Computed values

evGW0 from r²SCAN run on Sr2OCl2 in Ibam finished: minimum direct band gap (evGW0) = 6.11 eV
evGW0 from r²SCAN run on Zn2SiO4 phase III finished: minimum direct band gap (evGW0) = 6.25 eV [measured: Zn2SiO4 (willemite, R-3): band gap 5.4 eV]
evGW0 from r²SCAN run on tetragonal Ba2HfO4 in I4/mmm finished: minimum direct band gap (evGW0) = 5.74 eV
evGW0 from r²SCAN run on Ba2HfTiO6 in P4mm finished: minimum direct band gap (evGW0) = 4.92 eV